Simulation summary

## Ir2Sb2TaY(0 1 0) slab (Pmn21, orthorhombic), 9.0 Å thick
HSE06 results
ionization potential (IP): 3.47 eV

## InSc7 (Fm-3m, cubic), neutral V_Sc center (next to 12 Sc), cell size N_atoms = 32
PBEsol results
DOS within ~0.4 eV of EF: 1.711 states/eV per atom

## ordered Sr0.5Ca0.5Pt4B (P6/mmm, hexagonal), C_B center, 16.7% C-doped
HSE06 results
DOS within ~0.4 eV of EF: 0.349 states/eV per atom

## Ti4GeN2 (Cmcm), Zr substituting for Ti (14-fold site), 1 in 24
BEEF-vdW results
DOS within ~0.4 eV of EF: 0.512 states/eV per atom

## Sr2ZrO4 (Pbam), (010) surface, 10.2 Å film
HSE06 results
electron affinity (EA): 1.06 eV

## Ag8AuPt2(1 0 0) slab (C2/m, monoclinic), 21.0 Å thick
r²SCAN results
electron work function: 4.88 eV

## CaIn2Ni2(0 0 1) slab (C2/m, monoclinic), 9.7 Å thick
r²SCAN results
mean nearest-neighbor separation: 2.551 Å
film thickness measured between the outermost atomic centers: 8.900 Å
shortest interatomic distance: 2.393 Å

## stannite Cu2HgSnTe4, Mn_Cu center, sublattice concentration 1/8
r²SCAN results
lattice parameter a: 6.334 Å
lattice parameter c: 12.33 Å
average distance from the impurity site to the 4 nearest atoms: 2.727 Å
lattice volume change on a per-atom basis: 1.633 %

## Au2Y3Zn(1 1 0) slab (P4/mmm, tetragonal), 5.0 Å thick
r²SCAN results
DOS within ~0.2 eV of EF: 1.038 states/eV per atom

## N6OP4 (Pnnm, orthorhombic)
r²SCAN results
computed energy gap: 5.11 eV

## GeLa2S5(1 0 0) slab (Pbam, orthorhombic), 11.6 Å thick
SevenNet-l3i5 (machine-learned potential) results
surface energy γ: 0.45 J/m^2

## Ir2Si2Sr (I4/mmm, tetragonal)
PBEsol results
DOS within ~0.4 eV of EF: 0.295 states/eV per atom

## B2 RuV (Pm-3m, cubic), Lu_V center, 25% Lu-doped
r²SCAN results
remark: doubtful
spin polarisation near the Fermi level: 59.33 %
total spin magnetic moment of the cell: 1.898 μB
maximum spin magnetic moment on a single atom: 0.935 μB

## discandium carbide (Sc2C) (P-3m1, trigonal), Ti_Sc center, sublattice concentration 1/18
r2SCAN-L results
remark: doubtful: it includes the strain energy of another functional's geometry
ΔE_sub: 0.06 eV

## As4Ga4InN(0 1 0) slab (Cm, monoclinic), 7.8 Å thick
HSE06 results
electron affinity (EA): 3.70 eV

## Ba2HIO(1 0 0) slab (C2/m, monoclinic), 18.2 Å thick
PBEsol results
surface energy γ: 0.33 J/m^2